Simulation summary

* barium pyrophosphate (P1): r2SCAN meta-GGA electrons per atom (filled shells, Ba 5p) 5.9, band centre from the valence band top (filled shells, Ba 5p) -10.17 eV, electrons per atom (filled shells, P 3p) 1.1, band centre from the valence band top (filled shells, P 3p) -4.82 eV, electrons per atom (filled shells, O 2p) 5.1, band centre from the valence band top (filled shells, O 2p) -2.37 eV